Computed values

hafnium zirconium titanium oxide (HfZrTi2O8) (P-4m2, No. 115) by r2SCAN (remark: doubtful: it includes the strain energy of another functional's geometry) -> formation enthalpy -3.5 eV atom⁻¹
ZrSi5C5Sn (P3, No. 143) by PBE -> formation enthalpy 0.3 eV atom⁻¹
indium sulfide (InS) (P63/mmc, No. 194), starting prototype: NiAs by PBE+D3(BJ) -> formation enthalpy -0.5 eV atom⁻¹ [observed: InS (Pnnm): formation enthalpy = -138.1 kJ/mol (298.15 K)]
YSc3GaN5 (Cm) by PET-OMAD-S (machine-learned potential) -> formation enthalpy -1.6 eV atom⁻¹